First-principles data

Compound & Space group & Case & Method & Remark & Result \\
\hline
orthorhombic zirconium disilicide & Cmcm & zirconium diffusion via vacancies, self-diffusion, axes c < a < b & PBEsol on r2SCAN geometries & not checked against measurements; a lower path may be missing; activation energies built on it missed their lab check & barrier to migration parallel to the (010) plane 5.48 eV; upper limit on the migration energy for diffusion in all three dimensions 5.48 eV \\
a-InGaZnO (In:Ga:Zn = 1:3:6) & - & H atom (of a hydroxyl; nearest O at 1.022 and 1.51 Å; its O has Ga at 1.87 Å (which has 5 O), Zn at 2.05 Å (4 O)) at interstitial H (charge +1; as a hydroxyl; nearest metals Ga at 2.4 Å, Ga at 2.5 Å, Zn at 2.6 Å, Zn at 2.7 Å and Ga at 2.9 Å) & LAK on r2SCAN geometries & such values missed their lab check, which had only other elements; a learned potential made the glass & quadrupolar coupling C_Q(²H) 0.142 MHz; quadrupole asymmetry parameter η 0.10 \\
the reaction AlH3(N(CH3)3)* → AlH3* + N(CH3)3* on Rh(111) precovered with 9.9 F per nm² & - & 1.01 nm² cell & rev-vdW-DF2 & this method missed its lab check on clean surfaces' barriers; any barrier to entering the layer is left out & apparent activation barrier, referenced to the gas-phase reactant -1.31 eV \\
hexagonal molybdenum phosphide & P$\bar{6}$m2 & platinum impurity atoms dissolved, rich limits set by the pure elements or spontaneous vacancies, ignoring other compounds & RPBE on r2SCAN geometries & the same calculation in r2SCAN missed its lab check & activation energy for P-vacancy-mediated diffusion at equilibrium under Mo-rich conditions, referenced to the most stable site 2.99 eV; P-rich equilibrium activation enthalpy of diffusion via V_P, with its most stable site as the zero of energy 6.32 eV \\
hydroxylated monoclinic HfO2(-111), with 2.3 terminal OH and 2.3 bridging OH per nm² & - & surface O atom (bonded to 3 Hf, and to W of the adsorbate; 1.0 Å below the adsorbate-free surface's top heavy atom) beside intact adsorbed W(NtBu)2(NMe2)2, coverage 0.57 per nm² & PBEsol ΔSCF on r2SCAN+rVV10 geometries & its lab check passed, but had no case like this; at best metastable, as a reacted form is lower & binding energy E$_{b}$ of the oxygen 1s level with respect to the vacuum level of the surface without adsorbates (calibrated to one measured line) 535.32 eV; oxygen 1s core-electron binding energy shift (ΔCEBE) from the same level in the substrate -0.03 eV \\
gaseous SiCl2(OtBu) & - & name: (tert-butoxo)dichlorosilicon & CCSD(T)//ωB97X-D3(BJ) & not checked against measurements & VIE 8.30 eV; adiabatic ionization energy 6.92 eV; vertical electron affinity 1.32 eV; adiabatic electron affinity (EA_a) 2.45 eV; vertical photodetachment energy of the anion 3.43 eV \\
N substituting for O, with H added, near the a-SiO$_{2}$/a-InGaZnO$_{4}$ interface & - & 6.5 Å into the amorphous InGaZnO4 from interface 1 & TASK & one site in one model; the passivant doesn't stay bonded at the defect; includes a wider rearrangement of the stack; an unsure charge correction; the same calculation in HSE06 missed its lab check & +6/+5 trap level above the valence band edge of amorphous InGaZnO$_{4}$ 1.25 eV; +5/0 trap level above the valence band edge of amorphous InGaZnO$_{4}$ 1.17 eV \\
α-Al$_{2}$O$_{3}$(0001) hydroxylated to 15.3 bridging OH/nm² & - & reaction O-H* + SiMe4 → O-SiMe3* + CH4 (first ligand exchange), 1.37 nm² cell & r2SCAN+rVV10 & this method missed its lab check on barriers & activation energy E$_{a}$ measured from the adsorbed state 2.36 eV; barrier height measured from the separated reactants 1.92 eV; back-reaction barrier from the surface-bound products 1.72 eV; overall activation energy (maximum energy increase from any state to any later state, including desorption) 2.36 eV \\
wurtzite gallium(III) nitride & P6$_{3}$mc & boron atom occupying a gallium lattice site complexed with a lithium atom occupying a gallium lattice site (B$_{Ga}$–Li$_{Ga}$), charge -1, spin 1/2, about C1 symmetry, nucleus: Ga with 4 N at 1.92 to 2.02 Å, 2.02 Å from the atom with the most spin & DFT-HSE06 & the isotropic part lacks core polarization & A$_{iso}$(⁶⁹Ga) -87.8 MHz; b(⁶⁹Ga) (axial hf term, A∥ = a + 2b) -2.61 MHz \\
initially bare hexagonal La2O3(0001), after adsorbing 11.6 HF per nm² & - & removal of one surface atom as LaF3(g), 1.20 nm² cell & HSE06//r2SCAN+rVV10 & not checked against measurements; a rebuilt layer, which a real surface needn't reach; an upper bound & energy required for removal at the least strongly held site found, any ligands being taken from the surface 3.31 eV \\
(101) surface of α-cristobalite SiO$_{2}$ with 4.9 Q³ silanols/nm² & - & band of the antisymmetric Ti-Cl stretch of Cl bonded to Ti (mixed with the bend of OH bonded to Hf and Ti; Hf-O stretch of OH bonded to Hf and Ti; the higher in wavenumber of 2 such; one mode per cell) at the reacting site after the step Hf-O-H* + TiCl4 → Hf-O-TiCl3* + HCl (earlier: HfCl4 binds at O-H and loses Cl as HCl, then H2O replaces the grafted group's Cl with OH, releasing HCl (three times)), 1.6 nm² cell & rev-vdW-DF2 & the product may have lower forms & mean internuclear distance r of the bonds taking part in the stretch 2.221 angstrom \\
3C-SiC crystal (F-43m) with 1.5×10²¹ oxygen atoms per cubic centimeter incorporated on 3.12% of its carbon sites & - & periodic array of neutral dopants, at the undoped r2SCAN lattice, site symmetry 3m & DFT-r2SCAN & not checked against measurements; another form is close in energy, and other methods may prefer it & ⟨d$_{NN}$⟩ around O 2.030 angstrom; shortest distance from O to an atom in its first coordination shell 1.916 angstrom; longest O nearest-neighbor bond length 2.371 angstrom; O off-center displacement 0.19 angstrom; avg. NN bond length of the replaced host atom (undoped) 1.887 angstrom; mean lattice strain Δa/a on cell relaxation -0.019 % \\
a-InGaZnO (In:Ga:Zn = 1:2:1) & - & Ga atom (bonded to 4 O at 1.78 to 1.90 Å), defect-free, quenched sample 7 & LAK on r2SCAN geometries & such values missed their lab check; a learned potential made the glass & ⁷¹Ga C_Q 22.8 MHz \\
zinc-blende indium(III) phosphide & - & silicon atom occupying an indium lattice site complexed with a phosphorus-site vacancy (Si$_{In}$–V$_{P}$), charge +1, spin 1/2, about Cs symmetry, nucleus: P with 4 In at 2.55 to 2.57 Å, 6.27 Å from the atom with the most spin & PBEsol on HSE06 geometries & the isotropic part lacks core polarization; in a test radical the isotropic part was over 25% off the all-electron value & ³¹P Fermi contact hyperfine constant 36.5 MHz; ³¹P anisotropic hyperfine coupling constant b (A∥ = a + 2b) 6.63 MHz \\
cubic Al$_{4}$Sb$_{3}$As & P$\bar{4}$3m & interstitial palladium (Pd$_{i}$), an ordered alloy & r2SCAN+rVV10 & - & Bader charge of the Pd atom in charge state +1 -0.43 e; Bader charge of the Pd atom in charge state 0 -0.95 e \\
bond-breaking step MoBr$_{4}$* → MoBr$_{3}$* + Br* on silicon-precovered molybdenum (110), 10.7 Si nm⁻² & - & 1.12 nm² cell & harmonic transition-state theory on rev-vdW-DF2 & this method missed its lab check on clean surfaces' barriers; no saddle was found on the path; may be too fast, as any rise to the separated fragments isn't counted & log10 k$_{fwd}$ (s⁻¹) at 200 °C 11.7; log10 k$_{fwd}$ (s⁻¹) at 300 °C 12.0; log10 k$_{fwd}$ (s⁻¹) at 400 °C 12.2; base-10 logarithm of the reactive sticking coefficient at 300 °C 0.0 \\